HSEsol run on AgCu₃P₄Se₄ [Pm] finished: calculated Eg = 0.00 eV
PBEsol+SOC run on TiCo3, (0001) film, about 8 Å thick finished: calculated Eg = 0.00 eV
HISS run on PbSSeSn(010) slab [Cm], 8.5 Å film finished: calculated Eg = 1.72 eV
DFT-LDA run on F₈NiY₂(110) slab [C2/m], 5.5 Å film finished: calculated Eg = 1.00 eV
r2SCAN+D3(BJ)-ATM run on Al₂O₃(001) slab [P2₁/c], 7.5 Å film finished: calculated Eg = 3.34 eV [experiment: bulk Al2O3 (α, R-3c): band gap = 8.8 eV (direct)]
HSE06 hybrid DFT run on F₆Pb₂Sr(100) slab [Immm], 8.3 Å film finished: calculated Eg = 5.96 eV
HSE06 hybrid DFT run on CLa₃Sb(101̄0) slab [P6₃/mmc], 12.1 Å film finished: calculated Eg = 0.00 eV
WC run on GeS₂ [Fdd2] finished: calculated Eg = 2.28 eV [experiment: GeS2 (amorphous, glass): optical gap = 3.2 eV (approximate)]
HISS run on Cd₃Mg₂S₄Te(112̄0) slab [R3m], 4.2 Å film finished: calculated Eg = 3.68 eV
HSE06 hybrid DFT run on HfAuCuIn [F-43m], (110) surface, 9.2 Å film finished: calculated Eg = 0.00 eV
SCAN run on Cu2AlGaSe2Te2 [C2] finished: calculated Eg = 0.73 eV
HSE06 hybrid DFT run on AgAu₈, (110) slab, about 12 Å thick ({100} on the underlying cubic axes), with Cu for the outermost Au finished: calculated Eg = 0.00 eV